Simulation summary

We ran r²SCAN on Pd2Cu9Zn5Sb2 (space group P4mm) and found that its net magnetization is 0.00 μ_B/atom.

When Mg16NiTi15O48 (space group R3) is calculated with r²SCAN, the net magnetization is 0.00 μ_B/atom.

When Al2Ti4N3 (space group P-3m1) is calculated with r²SCAN, the net magnetization is 0.00 μ_B/atom.

We ran r2SCAN+rVV10 on CsTi3Bi4 (space group R-3m) and found that its net magnetization is 0.00 μ_B/atom.